Q: What does r2SCAN+rVV10 give for the etch step (*N)2(*NH)Si(OH) + H2O(g) → (*N)2Si(OH)2···*NH2 (H2O adding across the Si-N back bond (to *NH), with a neighbouring group of the surface as the proton's relay) on a-Si$_3$N$_4$ with 4.3 NH$_2$/nm² and 4.3 NH/nm² (initial Si coordination: O 1.64, N 1.71, N 1.79, N 1.86 Å, cell area 1.16 nm²) (remark: one patch of a glass that a learned potential made; one site of one small amorphous model; the surface is metastable, as it has a lower form)?
A: The ZPE correction to E$_{ads}$ (before reaction) is 0.11 eV.